With a model fitted to full electron-phonon transport (PBEsol, on bands fitted to HSE06's, with spin-orbit coupling), we obtain for CoSbS (P213) a p-type PF_max (averaged over directions, model fitted to full electron-phonon matrix elements) of 51 μW/(cm K²).
With a model fitted to full electron-phonon transport (PBEsol, on bands fitted to HSE06's, with spin-orbit coupling), we obtain for B1 strontium oxide a p-type PF_max (averaged over directions, model fitted to full electron-phonon matrix elements) of 6.8 μW/(cm K²).
With a model fitted to full electron-phonon transport (PBEsol, on bands fitted to HSE06's, with spin-orbit coupling), we obtain for magnesium scandium selenide spinel a p-type PF_max (averaged over directions, model fitted to full electron-phonon matrix elements) of 5.6 μW/(cm K²).
With a model fitted to full electron-phonon transport (PBEsol, on bands fitted to HSE06's, with spin-orbit coupling), we obtain for CdGe2MgP4 (I-4) a p-type PF_max (averaged over directions, model fitted to full electron-phonon matrix elements) of 12 μW/(cm K²).